{"formula": "Al4Mn4SiGe3", "sg": "I4mm, #107", "xc": "optPBE-vdW", "remark": "doubtful: it includes the strain energy of another functional's geometry", "ΔH_mix relative to MnAlGe (P4/nmm) and MnAlSi (P4/nmm) [meV atom⁻¹]": 2.645}